DFT results

| Formula | Symmetry | System | Theory | Computed band-gap energy [eV] | experiment |
|---|---|---|---|---|---|
| Zn4TeSSe2 | P3m1 | 2 + 2 superlattice | rev-vdW-DF2 | 0.31 | - |
| InAl₂PAs₂ | Imm2 | - | LDA | 1.23 | - |
| Mg2AuAgZnCd | P-6m2 | 1 + 1 superlattice | PBEsol | 0.00 | - |
| MgSiS₃ | - | free-standing 2D crystal, bilayer, parallel stacking, S over S | LDA | 0.00 | - |
| NaAgSe | P4/nmm | 1 + 1 superlattice | r²SCAN | 0.75 | - |
| zinc-blende Si₀.₅Ge₀.₅ | F4̄3m | - | r²SCAN | 0.81 | Si0.5Ge0.5 (alloy, amorphous): optical gap = 1.43 eV (film, hydrogenated a-Si,Ge:H, about 50 at.% Ge, magnetron sputtered, Tauc plot) |
| rhombohedral AlLaO₃ | R3̄c | - | PBEsol | 3.96 | band gap = 5.6 eV (perovskite) |
| cubic BaSnO3 | Pm-3m | - | HSE06 | 2.37 | band gap = 3.1 eV (perovskite) |
| magnesium arsenide | Pn3̄m | - | HSE06 | 1.45 | Mg3As2 (cubic, Ia-3): band gap = 2.6 eV |
| CsSnClIBr | P4/mmm | superlattice period 1 + 1 | r²SCAN | 0.41 | - |
| germanium selenide | - | free-standing 2D crystal, bilayer, parallel stacking, Ge over Ge | HSE06@PBE | 1.75 | - |
| molybdenum ditelluride | - | free-standing 2D crystal, bilayer, parallel stacking, Te over Te | GLLB-SC | 1.58 | - |
| PtPdTe2SeS | Pm | 2 + 2 superlattice | optB88-vdW | 0.00 | - |
| indium monoselenide | - | free-standing 2D crystal, bilayer, 0° twist, Se at the hollow site | PBE+D3 | 1.04 | - |
| InBAl2Sb2As2 | Pmm2 | - | PBEsol | 0.00 | - |
| CdZnTeSe | R3m | - | HSE06@PBE | 1.54 | - |